Relaxed structures from a DFT study of O on P's site at the Ga core of the Lomer edge dislocation in GaP (F-43m)

They can include metastable forms and reference structures, such as a clean host or a free molecule. Learned potentials proposed many of the starting structures, and made any amorphous part.

The defect in the dipole's cell (Ga280OP279, charge +1), relaxed in r2SCAN:
560
Lattice="19.1433 -19.3605 -1.9294 19.1434 19.3605 1.9258 0 0 15.4207" pbc="T T T"
Ga 19.157 -17.303 -0.002
P 17.356 -15.868 -0.002
P 21.168 -15.918 -0.002
Ga 19.651 -11.775 -0.002
Ga 23.489 -11.809 -0.001
Ga 15.903 -11.672 -0.001
Ga 12.141 -11.506 -0.001
P 25.486 -10.457 -0.001
P 21.592 -10.395 -0.002
P 14.074 -10.26 -0.001
P 17.816 -10.338 -0.001
P 10.206 -10.25 -0.001
Ga 8.317 -6.382 -0.001
Ga 12.123 -6.417 -0.001
Ga 15.881 -6.322 -0.001
Ga 19.628 -6.258 -0.002
Ga 23.468 -6.222 -0.002
Ga 27.388 -6.132 -0.002
Ga 31.326 -6.131 -0.002
P 10.239 -5.123 -0.001
P 6.471 -5.008 -0.001
P 13.963 -5.027 -0.001
P 17.695 -4.885 -0.002
P 21.488 -4.844 -0.002
P 25.366 -4.777 -0.002
P 33.348 -4.775 -0.003
P 29.356 -4.661 -0.002
Ga 15.696 -1.232 -0.002
Ga 9.001 -1.11 -0.001
Ga 11.447 -0.885 -0.002
Ga 5.301 -0.787 0
Ga 19.022 -0.757 -0.002
Ga 1.457 -0.716 0
Ga 22.853 -0.68 -0.002
Ga 35.864 -0.672 -0.003
Ga 26.789 -0.578 -0.002
Ga 31.916 -0.576 -0.003
Ga 12.38 1.823 1.726
P 18.781 -18.649 1.926
Ga 21.386 -14.554 1.927
Ga 17.575 -14.509 1.926
P 23.396 -13.201 1.927
P 19.535 -13.139 1.927
P 15.83 -12.994 1.927
Ga 10.207 -8.959 1.926
Ga 14.065 -8.97 1.927
Ga 17.825 -9.003 1.928
Ga 21.608 -9.013 1.928
Ga 25.489 -9.03 1.928
P 8.287 -7.68 1.922
P 12.143 -7.7 1.928
P 15.947 -7.628 1.928
P 19.702 -7.609 1.932
P 23.536 -7.621 1.928
P 27.421 -7.569 1.926
Ga 10.28 -3.783 1.88
Ga 6.602 -3.691 1.917
Ga 13.822 -3.712 1.911
Ga 21.323 -3.474 1.929
Ga 25.241 -3.38 1.926
Ga 33.48 -3.377 1.925
Ga 29.359 -3.228 1.926
P 8.48 -2.388 1.907
P 12.037 -2.275 1.866
P 4.923 -2.125 1.928
P 19.32 -2.088 1.937
P 23.163 -2.038 1.928
P 35.556 -2.036 1.925
P 27.16 -1.929 1.926
P 31.551 -1.93 1.925
Ga 7.812 1.844 1.927
Ga 3.865 2.013 1.929
Ga 16.488 1.999 1.939
Ga 20.378 2.058 1.929
Ga 24.169 2.12 1.926
Ga 34.519 2.118 1.924
Ga 27.694 2.576 1.925
Ga 30.995 2.575 1.925
P 10.137 3.011 1.911
P 5.96 3.342 1.929
P 14.345 3.256 1.858
P 18.343 3.424 1.917
P 22.183 3.493 1.925
P 25.751 3.774 1.925
P 32.937 3.772 1.925
P 29.345 4.122 1.925
Ga 8.259 7.423 1.932
Ga 12.137 7.416 1.925
Ga 16.057 7.549 1.928
Ga 19.9 7.588 1.925
Ga 23.653 7.7 1.925
Ga 27.41 7.858 1.925
P 10.202 8.88 1.927
P 14.06 8.898 1.926
P 17.959 8.964 1.927
P 21.736 9.026 1.925
P 25.485 9.113 1.925
Ga 16.109 13.147 1.927
Ga 19.966 13.137 1.926
Ga 23.695 13.061 1.925
P 18.09 14.53 1.926
P 21.903 14.521 1.926
Ga 17.57 -3.587 1.963
P 15.597 -2.252 2.029
P 12.962 0.544 3.734
Ga 8.327 -6.366 3.834
P 10.241 -5.091 3.815
P 6.471 -5.002 3.845
P 13.948 -5.01 3.848
Ga 14.22 4.663 3.821
Ga 18.148 4.798 3.847
P 12.152 5.958 3.846
P 16.119 6.119 3.832
P 20.004 6.213 3.849
Ga 19.161 -17.303 3.854
P 17.359 -15.869 3.854
P 21.175 -15.92 3.853
Ga 19.652 -11.775 3.855
Ga 23.491 -11.81 3.856
Ga 15.902 -11.671 3.855
Ga 12.14 -11.504 3.854
P 25.491 -10.463 3.854
P 21.593 -10.396 3.857
P 14.073 -10.259 3.855
P 17.815 -10.338 3.856
P 10.205 -10.248 3.854
Ga 12.114 -6.403 3.851
Ga 15.864 -6.31 3.851
Ga 19.624 -6.257 3.869
Ga 23.464 -6.219 3.856
Ga 27.387 -6.133 3.854
Ga 31.326 -6.133 3.853
P 17.69 -4.89 3.894
P 21.482 -4.841 3.859
P 25.364 -4.777 3.854
P 33.347 -4.776 3.853
P 29.355 -4.661 3.853
Ga 8.997 -1.173 3.854
Ga 11.419 -1.174 3.863
Ga 5.315 -0.788 3.856
Ga 15.076 -0.759 3.853
Ga 1.461 -0.716 3.855
Ga 18.957 -0.723 3.857
Ga 22.838 -0.673 3.854
Ga 35.866 -0.672 3.852
Ga 26.785 -0.577 3.853
Ga 31.916 -0.576 3.853
P 7.416 0.52 3.854
P 3.51 0.666 3.856
P 16.897 0.663 3.855
P 20.771 0.712 3.853
P 24.656 0.787 3.853
P 34.04 0.784 3.852
P 28.226 1.296 3.853
P 30.466 1.294 3.853
Ga 10.187 4.458 3.859
Ga 6.136 4.717 3.859
Ga 21.971 4.856 3.853
Ga 25.655 5.097 3.853
Ga 33.036 5.093 3.853
Ga 29.345 5.369 3.853
P 8.234 5.97 3.854
P 23.719 6.372 3.852
P 27.414 6.576 3.853
P 31.278 6.574 3.853
Ga 10.209 10.323 3.856
Ga 14.073 10.33 3.854
Ga 17.958 10.355 3.854
Ga 21.738 10.367 3.852
Ga 25.501 10.411 3.851
P 16.027 11.741 3.854
P 23.616 11.743 3.851
P 12.142 11.791 3.855
P 19.866 11.766 3.854
Ga 18.272 15.905 3.854
Ga 22.095 15.877 3.855
P 20.273 17.294 3.854
Ga 12.544 1.838 5.736
P 18.781 -18.649 5.781
Ga 21.389 -14.555 5.781
Ga 17.576 -14.509 5.781
P 23.402 -13.207 5.78
P 19.536 -13.141 5.781
P 15.829 -12.994 5.782
Ga 10.204 -8.953 5.78
Ga 14.059 -8.963 5.781
Ga 17.816 -8.998 5.781
Ga 21.605 -9.012 5.787
Ga 25.488 -9.032 5.781
P 8.288 -7.667 5.766
P 12.137 -7.691 5.779
P 15.939 -7.621 5.781
P 19.697 -7.609 5.795
P 23.534 -7.621 5.783
P 27.421 -7.571 5.781
Ga 10.213 -3.861 5.777
Ga 6.577 -3.706 5.781
Ga 13.832 -3.709 5.782
Ga 17.465 -3.478 5.783
Ga 21.293 -3.458 5.781
Ga 25.229 -3.376 5.78
Ga 33.478 -3.376 5.78
Ga 29.355 -3.228 5.78
P 8.451 -2.416 5.778
P 11.969 -2.406 5.785
P 4.913 -2.126 5.782
P 15.487 -2.118 5.773
P 19.287 -2.068 5.784
P 23.147 -2.035 5.781
P 35.554 -2.036 5.779
P 27.154 -1.929 5.781
P 31.549 -1.93 5.78
Ga 7.845 1.834 5.781
Ga 3.875 2.012 5.783
Ga 16.526 2.014 5.785
Ga 20.39 2.061 5.782
Ga 24.174 2.121 5.781
Ga 34.521 2.118 5.78
Ga 27.697 2.577 5.781
Ga 30.996 2.575 5.78
P 10.199 2.981 5.775
P 5.979 3.331 5.782
P 14.418 3.32 5.773
P 18.371 3.437 5.779
P 22.192 3.496 5.781
P 25.755 3.775 5.781
P 32.938 3.772 5.78
P 29.347 4.123 5.781
Ga 8.266 7.411 5.785
Ga 12.143 7.406 5.78
Ga 16.049 7.527 5.77
Ga 19.898 7.584 5.778
Ga 23.653 7.7 5.78
Ga 27.41 7.859 5.78
P 10.206 8.873 5.781
P 14.062 8.891 5.778
P 17.952 8.951 5.775
P 21.734 9.024 5.778
P 25.485 9.114 5.778
Ga 16.109 13.145 5.782
Ga 19.964 13.133 5.783
Ga 23.697 13.063 5.775
P 18.089 14.528 5.782
P 21.901 14.519 5.781
Ga 19.161 -17.304 7.708
P 17.358 -15.869 7.708
P 21.175 -15.921 7.708
Ga 19.648 -11.774 7.708
Ga 23.492 -11.814 7.706
Ga 15.898 -11.669 7.709
Ga 12.137 -11.501 7.709
P 25.491 -10.464 7.707
P 21.594 -10.402 7.707
P 14.068 -10.255 7.709
P 17.811 -10.336 7.709
P 10.203 -10.242 7.709
Ga 8.301 -6.397 7.709
Ga 12.115 -6.404 7.709
Ga 15.867 -6.308 7.709
Ga 19.594 -6.223 7.708
Ga 23.455 -6.215 7.707
Ga 27.383 -6.131 7.707
Ga 31.324 -6.133 7.706
P 10.212 -5.138 7.709
P 6.46 -5.014 7.709
P 13.954 -5.016 7.709
P 17.653 -4.837 7.709
P 21.471 -4.832 7.708
P 25.357 -4.775 7.707
P 33.346 -4.776 7.707
P 29.352 -4.661 7.707
Ga 8.99 -1.179 7.709
Ga 11.41 -1.169 7.709
Ga 5.314 -0.789 7.71
Ga 15.075 -0.782 7.709
Ga 1.461 -0.716 7.71
Ga 18.947 -0.712 7.709
Ga 22.833 -0.671 7.708
Ga 35.866 -0.672 7.707
Ga 26.783 -0.576 7.708
Ga 31.916 -0.576 7.707
P 7.416 0.519 7.709
P 12.979 0.532 7.709
P 3.51 0.666 7.71
P 16.89 0.663 7.708
P 20.771 0.713 7.709
P 24.656 0.786 7.708
P 34.04 0.784 7.707
P 28.227 1.295 7.708
P 30.467 1.294 7.708
Ga 10.205 4.444 7.709
Ga 6.146 4.711 7.709
Ga 14.254 4.705 7.709
Ga 18.161 4.805 7.709
Ga 21.978 4.859 7.709
Ga 25.657 5.098 7.708
Ga 33.035 5.094 7.708
Ga 29.346 5.37 7.708
P 8.245 5.962 7.709
P 12.163 5.96 7.709
P 16.144 6.143 7.709
P 20.013 6.219 7.709
P 23.723 6.377 7.71
P 27.415 6.579 7.709
P 31.278 6.576 7.708
Ga 10.21 10.319 7.71
Ga 14.074 10.323 7.709
Ga 17.951 10.342 7.709
Ga 21.737 10.366 7.706
Ga 25.504 10.418 7.7
P 16.025 11.737 7.709
P 23.614 11.745 7.704
P 12.142 11.788 7.709
P 19.86 11.758 7.708
Ga 18.269 15.904 7.709
Ga 22.088 15.876 7.708
P 20.268 17.294 7.708
P 18.78 -18.65 9.636
Ga 21.386 -14.554 9.634
Ga 17.574 -14.509 9.635
P 23.396 -13.204 9.634
P 19.533 -13.14 9.635
P 15.828 -12.994 9.636
Ga 10.204 -8.953 9.639
Ga 14.059 -8.963 9.637
Ga 17.816 -8.998 9.636
Ga 21.605 -9.012 9.629
Ga 25.486 -9.03 9.632
P 12.137 -7.691 9.639
P 15.939 -7.621 9.637
P 19.697 -7.609 9.622
P 23.533 -7.62 9.632
P 27.419 -7.569 9.634
Ga 10.213 -3.861 9.64
Ga 6.577 -3.706 9.638
Ga 13.833 -3.709 9.636
Ga 17.465 -3.479 9.634
Ga 21.293 -3.459 9.635
Ga 25.229 -3.377 9.635
Ga 33.478 -3.377 9.634
Ga 29.355 -3.228 9.635
P 8.451 -2.416 9.639
P 11.969 -2.406 9.633
P 4.912 -2.126 9.637
P 15.487 -2.118 9.644
P 19.288 -2.068 9.634
P 23.147 -2.035 9.635
P 35.554 -2.036 9.634
P 27.154 -1.929 9.635
P 31.549 -1.93 9.635
Ga 7.845 1.833 9.637
Ga 3.875 2.012 9.637
Ga 16.526 2.014 9.633
Ga 20.39 2.061 9.636
Ga 24.174 2.121 9.636
Ga 34.521 2.118 9.634
Ga 27.697 2.577 9.635
Ga 30.996 2.574 9.635
P 10.199 2.981 9.644
P 5.979 3.33 9.637
P 14.418 3.32 9.645
P 18.371 3.437 9.639
P 22.192 3.496 9.637
P 25.755 3.775 9.635
P 32.938 3.771 9.635
P 29.347 4.122 9.635
Ga 8.266 7.411 9.634
Ga 12.143 7.406 9.639
Ga 16.05 7.528 9.648
Ga 19.901 7.586 9.639
Ga 23.658 7.708 9.636
Ga 27.41 7.863 9.635
P 10.206 8.873 9.638
P 14.062 8.891 9.64
P 17.953 8.952 9.643
P 21.737 9.028 9.637
P 25.49 9.127 9.636
Ga 16.107 13.145 9.636
Ga 19.961 13.133 9.634
Ga 23.688 13.057 9.635
P 18.086 14.528 9.636
P 21.896 14.518 9.635
P 8.288 -7.667 9.653
Ga 12.544 1.838 9.682
Ga 19.624 -6.257 11.547
P 17.69 -4.89 11.523
Ga 19.157 -17.303 11.563
P 17.355 -15.868 11.563
P 21.168 -15.919 11.562
Ga 19.65 -11.775 11.562
Ga 23.488 -11.809 11.56
Ga 15.901 -11.671 11.563
Ga 12.14 -11.504 11.564
P 25.485 -10.457 11.56
P 21.59 -10.395 11.559
P 14.072 -10.259 11.563
P 17.814 -10.338 11.562
P 10.205 -10.247 11.564
Ga 8.327 -6.365 11.585
Ga 12.114 -6.403 11.567
Ga 15.864 -6.31 11.567
Ga 23.464 -6.219 11.56
Ga 27.386 -6.132 11.561
Ga 31.325 -6.131 11.562
P 10.241 -5.091 11.604
P 6.472 -5.001 11.575
P 13.948 -5.01 11.57
P 21.482 -4.841 11.558
P 25.363 -4.776 11.561
P 33.347 -4.775 11.562
P 29.354 -4.661 11.562
Ga 8.997 -1.173 11.564
Ga 11.419 -1.174 11.555
Ga 5.315 -0.788 11.563
Ga 15.076 -0.759 11.565
Ga 1.461 -0.717 11.565
Ga 18.957 -0.723 11.561
Ga 22.838 -0.673 11.563
Ga 35.865 -0.673 11.562
Ga 26.785 -0.577 11.563
Ga 31.916 -0.577 11.562
P 7.416 0.52 11.565
P 3.51 0.666 11.565
P 16.897 0.663 11.562
P 20.771 0.712 11.564
P 24.656 0.787 11.563
P 34.04 0.784 11.562
P 28.226 1.296 11.562
P 30.466 1.293 11.563
Ga 10.187 4.458 11.559
Ga 6.137 4.716 11.561
Ga 14.22 4.664 11.596
Ga 18.149 4.799 11.57
Ga 21.973 4.859 11.563
Ga 25.655 5.098 11.562
Ga 33.034 5.094 11.562
Ga 29.344 5.37 11.562
P 8.234 5.97 11.565
P 12.152 5.958 11.572
P 16.12 6.119 11.585
P 20.004 6.214 11.568
P 23.72 6.376 11.562
P 27.413 6.578 11.562
P 31.277 6.575 11.562
Ga 10.208 10.323 11.562
Ga 14.072 10.33 11.564
Ga 17.958 10.355 11.563
Ga 21.739 10.37 11.565
Ga 25.505 10.418 11.57
P 16.026 11.741 11.564
P 23.616 11.747 11.567
P 12.141 11.791 11.564
P 19.866 11.766 11.564
Ga 18.269 15.904 11.563
Ga 22.088 15.876 11.563
P 20.268 17.294 11.563
P 12.962 0.544 11.684
P 15.597 -2.252 13.388
P 18.777 -18.649 13.491
Ga 21.383 -14.554 13.491
Ga 17.574 -14.509 13.491
P 23.391 -13.199 13.49
P 19.533 -13.139 13.491
P 15.829 -12.994 13.491
Ga 10.207 -8.959 13.493
Ga 14.065 -8.97 13.491
Ga 17.824 -9.003 13.49
Ga 21.608 -9.013 13.488
Ga 25.488 -9.03 13.49
P 8.287 -7.679 13.496
P 12.143 -7.7 13.49
P 15.947 -7.628 13.49
P 19.701 -7.609 13.485
P 23.536 -7.621 13.489
P 27.42 -7.568 13.49
Ga 10.28 -3.783 13.538
Ga 6.602 -3.69 13.502
Ga 13.822 -3.713 13.508
Ga 17.57 -3.587 13.454
Ga 21.323 -3.474 13.488
Ga 25.241 -3.38 13.49
Ga 33.48 -3.376 13.49
Ga 29.359 -3.228 13.49
P 8.48 -2.388 13.511
P 4.923 -2.124 13.493
P 19.32 -2.089 13.48
P 23.163 -2.039 13.489
P 35.556 -2.036 13.49
P 27.16 -1.929 13.49
P 31.551 -1.93 13.49
Ga 7.812 1.843 13.492
Ga 3.865 2.013 13.492
Ga 16.488 1.999 13.477
Ga 20.378 2.059 13.488
Ga 24.17 2.12 13.49
Ga 34.519 2.118 13.489
Ga 27.694 2.576 13.49
Ga 30.994 2.575 13.49
P 10.137 3.011 13.507
P 5.96 3.341 13.49
P 18.344 3.424 13.5
P 22.183 3.494 13.491
P 25.751 3.774 13.49
P 32.937 3.772 13.49
P 29.344 4.122 13.49
Ga 8.259 7.423 13.487
Ga 12.137 7.416 13.493
Ga 16.057 7.55 13.49
Ga 19.9 7.588 13.492
Ga 23.653 7.701 13.491
Ga 27.41 7.859 13.491
P 10.202 8.881 13.491
P 14.06 8.898 13.492
P 17.959 8.964 13.491
P 21.736 9.026 13.492
P 25.485 9.114 13.493
Ga 16.109 13.147 13.491
Ga 19.966 13.136 13.491
Ga 23.698 13.064 13.496
P 18.089 14.53 13.492
P 21.902 14.521 13.492
P 12.037 -2.276 13.552
P 14.346 3.257 13.56
Ga 12.38 1.824 13.691
P 7.383 0.538 15.42
P 3.501 0.669 15.421
P 16.915 0.669 15.419
P 20.789 0.717 15.418
P 24.662 0.788 15.419
P 34.039 0.784 15.417
O 12.347 0.896 15.418
P 28.227 1.297 15.418
P 30.466 1.294 15.418
Ga 10.158 4.49 15.419
Ga 6.129 4.718 15.42
Ga 14.254 4.726 15.419
Ga 18.15 4.807 15.419
Ga 21.972 4.857 15.419
Ga 25.655 5.096 15.418
Ga 33.035 5.093 15.417
Ga 29.345 5.368 15.418
P 8.218 5.989 15.419
P 12.15 5.97 15.419
P 16.143 6.156 15.419
P 20.007 6.216 15.419
P 23.719 6.372 15.418
P 27.414 6.576 15.418
P 31.278 6.574 15.417
Ga 10.208 10.325 15.42
Ga 14.072 10.332 15.42
Ga 17.957 10.356 15.419
Ga 21.738 10.368 15.419
Ga 25.502 10.411 15.419
P 16.027 11.742 15.419
P 23.616 11.744 15.42
P 12.141 11.792 15.42
P 19.867 11.767 15.419
Ga 18.273 15.905 15.419
Ga 22.096 15.878 15.419
P 20.274 17.294 15.419
